Computed values

When Pb5SnSe6 in C2/m, monoclinic is calculated with r2SCAN, the Se–neighbour distance averaged over the 6 closest atoms is 3.078 Å.

When MnPtTeSe in Pma2, orthorhombic (m/n superlattice, m = 2, n = 2) is calculated with PBEsol, the Se–neighbour distance averaged over the 6 closest atoms is 2.640 Å.

We ran PBEsol on Ge2SSe in Cm, monoclinic and found that its Se–neighbour distance averaged over the 6 closest atoms is 2.780 Å.